Compound & System & Theory & Remark & Oxygen-17 quadrupolar coupling C_Q [MHz] \\
\hline
amorphous ternary oxide containing indium and gallium in a mole ratio of 3 to 1 & O atom (bonded to 4 In; 3.34 Å from the defect) at an O vacancy (charge +2; the missing O was bonded to 3 In and 1 Ga; nearest metals In at 2.1 Å, Ga at 2.4 Å, In at 2.5 Å, In at 2.7 Å and Ga at 3.3 Å) & HSE06 on r2SCAN geometries & such values missed their lab check; a learned potential made the glass & -2.49 \\
amorphous ternary oxide containing indium and gallium in a mole ratio of 2 to 1 & O atom (bonded to 4 In; 2.63 Å from the defect) at an O vacancy holding one H (charge -1; as H on metal; the missing O was bonded to 4 In; nearest metals In at 2.1 Å, In at 2.2 Å, In at 2.3 Å, In at 2.4 Å and Ga at 2.7 Å) & HSE06 on r2SCAN geometries & such values missed their lab check; a learned potential made the glass; it may ionize in a larger cell; metals trap two of the electrons, and in HSE06 such forms are almost never as stable as charge +1 & 2.85 \\